Simulation summary

At the r²SCAN level, Bi2CdTe4 in R-3m shows an electronic dielectric constant of 20.12.